DFT results

DFT (LDA) gives a neutral Se-on-S antisite in Al4Te2SeS (P3m1) (32-atom cell, from the pure elements) an E_form of 0.3 eV.
DFT-PBE gives a neutral Si-on-Ge antisite defect in ordered Ge0.5Si0.5O2 (Cmmm, No. 65) (24-atom supercell, elemental reference states) an E_form of -2.9 eV.
DFT-PBE predicts that a neutral Li interstitial defect in Al3BN4 (P-42m, No. 111) (+2.4% biaxial (001) strain, 32-atom supercell, elemental reference states) (remark: doubtful: it includes the strain energy of another functional's geometry) has an E_form of 1.7 eV.
DFT-r2SCAN gives a neutral Ge-on-Sn antisite defect in ordered Sn0.5Ge0.5O2 (Cmmm, No. 65) (24-atom supercell, elemental reference states) (remark: doubtful: it includes the strain energy of another functional's geometry) an E_form of 0.5 eV.
DFT-PBE gives a neutral B interstitial defect in MgLi11 (P-6m2, No. 187) (48-atom simulation cell, Li-rich chemical potentials) (remark: doubtful: it includes the strain energy of another functional's geometry) an E_form of 1.7 eV.
PET-OMAD-S (machine-learned potential) gives a neutral S-on-Mo antisite defect in MoTiS3Se (P3m1, No. 156) (24-atom supercell, elemental reference states) (remark: doubtful: it includes the strain energy of another functional's geometry) an E_form of 5.3 eV.
DFT-PBE gives a neutral H vacancy (site 1 of 2) in H4NF (P63mc) (36-atom cell, from the pure elements) an E_form of 3.2 eV.
DFT-PBEsol gives a neutral Ta vacancy in TaV4Mo (F-43m) (24-atom cell, from the pure elements) an E_form of 6.2 eV.
RPBE gives a neutral C interstitial in ZrTiSi4 (F222) (36-atom cell, from the pure elements) (remark: doubtful: it includes the strain energy of another functional's geometry) an E_form of 1.7 eV.
DFT-r2SCAN predicts that a neutral missing Si atom (site 3 of 5) in ordered CoNiSi3.5Ge0.5 (Fmm2, No. 42) (24-atom supercell, elemental reference states) has an E_form of 2.2 eV.
DFT-PBE predicts that a neutral missing Pt atom in PtSeTe (P3m1, No. 156) (27-atom supercell, elemental reference states) (remark: doubtful: it includes the strain energy of another functional's geometry) has an E_form of 1.3 eV.
DFT-PBE predicts that neutral interstitial Sn in ordered Sn0.125Si0.375Ge0.5 (P3m1, No. 156) (32-atom supercell, elemental reference states) (remark: doubtful: it includes the strain energy of another functional's geometry) has an E_form of 1.9 eV.
DFT-r2SCAN gives a neutral Pd-on-Pt antisite defect (site 1 of 4) in PdPt3Si2 (Amm2, No. 38) (36-atom supercell, elemental reference states) (remark: doubtful: it includes the strain energy of another functional's geometry) an E_form of 0.0 eV.
MACE-MPA-0 (machine-learned potential) gives a neutral Te-on-Sb antisite (next to 6 Te) in a sheet of Bi2Sb2SeTe5 (20-atom cell, from the pure elements) an E_form of 0.8 eV.
DFT-r2SCAN gives a neutral As-on-Ag antisite defect in Ag3Ca3PAs2 (P3, No. 143) (27-atom supercell, elemental reference states) (remark: doubtful: it includes the strain energy of another functional's geometry) an E_form of 1.7 eV.
MACE-MPA-0 (machine-learned potential) predicts that a neutral missing O atom (site 6 of 6) in ordered Hf0.25Zr0.75O2 (Pmm2, No. 25) (24-atom supercell, elemental reference states) has an E_form of 6.0 eV.
DFT-PBE predicts that a neutral missing Li atom (site 1 of 5) in ordered Li2MgSi0.5Sn0.5 (Cmm2, No. 35) (32-atom supercell, elemental reference states) (remark: doubtful: it includes the strain energy of another functional's geometry) has an E_form of 0.1 eV.
DFT (LDA) gives a neutral Se-on-W antisite defect in WNbS3Se (P3m1, No. 156) (24-atom supercell, elemental reference states) (remark: doubtful: it includes the strain energy of another functional's geometry) an E_form of 5.1 eV.
DFT (LDA) predicts that a neutral Te-on-Sb antisite defect in Sb2Te3 (R-3m, No. 166) (35-atom simulation cell, Sb-rich chemical potentials) (remark: doubtful: it includes the strain energy of another functional's geometry) has an E_form of 1.0 eV.
revPBE+D3 predicts that a neutral Se-on-Te antisite defect in ordered HgS0.5Te0.25Se0.25 (P-4m2, No. 115) (32-atom supercell, elemental reference states) (remark: doubtful: it includes the strain energy of another functional's geometry) has an E_form of -0.3 eV.
PET-OMAD-S (machine-learned potential) predicts that a neutral missing Hf atom in HfTiCN (R3m, No. 160) (64-atom supercell, elemental reference states) has an E_form of 5.6 eV.
r2SCAN+D3(BJ) gives a neutral Li vacancy (11-fold site) in Li3Bi (P63/mmc) (24-atom cell, Li-rich) (remark: doubtful: it includes the strain energy of another functional's geometry) an E_form of 1.7 eV.
DFT-r2SCAN gives a neutral missing Fe atom in FeNiSb (R3m, No. 160) (24-atom supercell, elemental reference states) an E_form of 0.0 eV.
DFT-PBEsol predicts that a neutral Co-on-Al antisite defect (site 4 of 6) in Al6Pt3Co (P3m1, No. 156) (30-atom supercell, elemental reference states) has an E_form of 2.4 eV.